* a regular Si-O bond near the interface of nitrided SiO2 on Si0.75Ge0.25(110) strained to Si, 0.0 Å into the amorphous SiO2 from interface 1, total charge 0, reaction: among the atoms of Si-O + H2, a step that breaks H-H and forms Si-H and O-H: DFT-HSE06 (remark: one path at one site in one model; not checked against measurements) reaction energy (final less initial state) 1.15 eV